DFT (r2SCAN) run on S-phase MgCuAl2, neutral Mg vacancy defect, 32-atom supercell, referenced to the pure elements finished: formation energy = 1.42 eV
DFT (PBEsol) run on Al4 In2 N1 P5 (P1), neutral P antisite on the Al site (site 3 of 4), 24-atom supercell, referenced to the pure elements finished: formation energy = 2.20 eV
DFT (PBEsol) run on Ge1 Si1 (Ama2), neutral Ge vacancy defect (next to 3 Ge and 1 Si), 32-atom cell, Ge-rich growth conditions (remark: doubtful) finished: formation energy = 2.44 eV
PBE+D3(BJ) run on Cd3 Se4 Zn1 (P-43m), neutral Se vacancy defect, 32-atom supercell, referenced to the pure elements (remark: doubtful: it includes the strain energy of another functional's geometry) finished: formation energy = 2.51 eV
optB88-vdW run on beta-carborundum, neutral H at an interstitial site, 54-atom cell, C-rich growth conditions (remark: doubtful: it includes the strain energy of another functional's geometry) finished: formation energy = 2.90 eV
DFT (PBE) run on Cu2 In1 O4 Sc1 (P-3m1), neutral In antisite on the Sc site, 32-atom supercell, referenced to the pure elements (remark: doubtful: it includes the strain energy of another functional's geometry) finished: formation energy = 5.41 eV
DFT (PBEsol) run on chalcopyrite MgSnP2, neutral Sn vacancy defect, 32-atom supercell, referenced to the pure elements (remark: doubtful: it includes the strain energy of another functional's geometry) finished: formation energy = 5.26 eV
rSCAN run on trigermanium tetranitride (I-43d), neutral Ge interstitial, 28-atom cell, Ge-rich growth conditions (remark: doubtful: it includes the strain energy of another functional's geometry) finished: formation energy = 7.76 eV
PET-MAD-S 1.6 (machine-learned potential) run on Mo1 Rh1 (R-3m), neutral Rh antisite on the Mo site, -1% equibiaxial strain in (0001) ∥ cubic {111}, supercell size: 32 atoms, μ at the Mo-rich limit finished: formation energy = -0.56 eV
DFT (PBEsol) run on A15 Mo3Al, neutral Al vacancy defect, 32-atom cell, Mo-rich growth conditions finished: formation energy = 2.89 eV
DFT (PBEsol) run on Nb1 O5 Ta1 (Pm), neutral O vacancy defect (next to 1 Nb and 1 Ta), 28-atom supercell, +2.4% in-plane biaxial strain, (001)-oriented in the ordered crystal's frame, pure-element reservoirs finished: formation energy = 5.59 eV
DFT (LDA) run on Li2TaSbO6 (R3), neutral Li vacancy (site 1 of 2), 40-atom cell, from the pure elements finished: formation energy = 5.53 eV
SevenNet-0 (machine-learned potential) run on stishovite (silicon(IV) oxide), neutral O vacancy defect, 24-atom cell, O-rich growth conditions finished: formation energy = 7.28 eV
MACE-MPA-0 (machine-learned potential) run on wurtzite aluminium nitride, neutral O at an interstitial site, 36-atom cell, Al-rich growth conditions finished: formation energy = 1.29 eV
DFT (PBE) run on O8 Si1 Zr3 (Cmmm), neutral O vacancy defect (next to 3 Zr), 24-atom supercell, referenced to the pure elements (remark: doubtful: it includes the strain energy of another functional's geometry) finished: formation energy = 6.06 eV
DFT (PBEsol) run on As1 In3 P2 (Pmm2), neutral In vacancy defect (site 1 of 4), 24-atom supercell, referenced to the pure elements (remark: doubtful) finished: formation energy = 3.81 eV
SCC-DFTB (tight binding) run on 4H-metallic silver (P63/mmc), neutral monovacancy (site 2 of 2), 36-atom supercell, referenced to the pure elements finished: formation energy = 1.31 eV
DFT (PBE) run on Ba2YInTe5 (P21), neutral Te-on-In antisite, 36-atom cell, from the pure elements finished: formation energy = 2.03 eV
DFT (LDA) run on B20 nickel monosilicide, neutral C at an interstitial site, 32-atom cell, Si-rich growth conditions (remark: doubtful: it includes the strain energy of another functional's geometry) finished: formation energy = 2.96 eV
PET-OMAD-S (machine-learned potential) run on C1 N2 Nb2 W1 (P3m1), neutral Nb vacancy defect (next to 3 C and 3 N), 24-atom supercell, referenced to the pure elements finished: formation energy = 3.88 eV
DFT (LDA) run on Al2 Ga2 P3 Sb1 (R3m), neutral Sb vacancy defect, 32-atom supercell, referenced to the pure elements (remark: doubtful) finished: formation energy = 1.92 eV
SevenNet-0 (machine-learned potential) run on C2 Ta1 Zr1 (R-3m), neutral Zr antisite on the Ta site, 28-atom supercell, referenced to the pure elements finished: formation energy = -0.32 eV
PET-OMAD-S (machine-learned potential) run on Al3 Ga1 P2 Sb2 (P-4m2), neutral P antisite on the Al site (next to 2 P and 2 Sb), 32-atom supercell, referenced to the pure elements finished: formation energy = 1.87 eV
r2SCAN+D3(BJ) run on HfZrS2Se2 (Pm), neutral Hf interstitial, 24-atom cell, from the pure elements finished: formation energy = -1.26 eV